At the r²SCAN level, a copper-for-mercury substitution in Hg2Zn5Se7 [Imm2] (1 out of 4) shows a unit-cell edge length a of 4.036 Å, a b-axis lattice constant of 28.56 Å, a c lattice constant of 5.784 Å, an average nearest-neighbor distance at the 4-coordinate dopant site of 2.419 Å and a lattice volume change on a per-atom basis of -2.630 %.
At the r²SCAN level, Mn2ZrWO8 [Cmmm] (remark: not the ground state) shows a unit-cell edge length a of 6.517 Å, a b-axis lattice constant of 7.016 Å, a c lattice constant of 6.031 Å, a mass density of 6.178 g/cm³, a mean nearest-neighbour (NN) spacing of 1.933 Å and a minimum interatomic distance of 1.897 Å.
At the r²SCAN level, a bismuth-for-tellurium substitution (next to 4 Hg) in CdHg4Se2Te3 [F222] (1 out of 9) shows a unit-cell edge length a of 6.411 Å, a b-axis lattice constant of 6.391 Å, a c lattice constant of 32.39 Å, an average nearest-neighbor distance at the 4-coordinate dopant site of 2.820 Å and a lattice volume change on a per-atom basis of 0.487 %.
According to r²SCAN, Pd substituting for Ru (site 1 of 2) in Hf5Ru3 [P4/mmm] (1 in 12) has a unit-cell edge length a of 3.244 Å, a c lattice constant of 13.74 Å, an average nearest-neighbor distance at the 8-coordinate dopant site of 2.837 Å and a lattice volume change on a per-atom basis of 0.440 %.
According to r²SCAN, ScPd5Si [P4/mmm] has a unit-cell edge length a of 3.947 Å and a c lattice constant of 6.943 Å.
At the r²SCAN level, HfNb2Al2 [P4/mbm] shows a unit-cell edge length a of 7.196 Å and a c lattice constant of 3.445 Å.
According to r²SCAN, MgTaRuCo [F-43m] has a unit-cell edge length a of 6.105 Å.
At the r2SCAN+D3(BJ) level, a tellurium-for-selenium substitution (next to 3 Hf) in Hf2ZrS4Se2 [P3m1] (1 out of 8) shows a unit-cell edge length a of 3.691 Å, a c lattice constant of 18.09 Å, an average nearest-neighbor distance at the 3-coordinate dopant site of 2.865 Å and a lattice volume change on a per-atom basis of 1.252 %.
According to r²SCAN, an arsenic-for-silver substitution in AgAlO2 [P6_3/mmc] (1 out of 8) has a unit-cell edge length a of 2.869 Å, a c lattice constant of 12.32 Å, an average nearest-neighbor distance at the 2-coordinate dopant site of 2.113 Å and a lattice volume change on a per-atom basis of -0.281 %.
According to r²SCAN, Sb substituting for As (site 3 of 3) in Sr2PdNi3As4 [P-4m2] (12.5% Sb) has a unit-cell edge length a of 4.320 Å, a c lattice constant of 9.782 Å, an average nearest-neighbor distance at the 5-coordinate dopant site of 2.640 Å and a lattice volume change on a per-atom basis of 2.501 %.
At the r²SCAN level, Ti substituting for Ir in IrO2 [Pa-3] (1 in 16) shows a unit-cell edge length a of 4.880 Å, an average nearest-neighbor distance at the 6-coordinate dopant site of 1.987 Å and a lattice volume change on a per-atom basis of -0.069 %.
According to r²SCAN, a zinc-for-silver substitution (10-fold site) in Ag3Sn4 [P-1] (1 out of 15) has a unit-cell edge length a of 4.435 Å, a b-axis lattice constant of 5.862 Å, a c lattice constant of 6.993 Å, an average nearest-neighbor distance at the 10-coordinate dopant site of 2.930 Å and a lattice volume change on a per-atom basis of -0.237 %.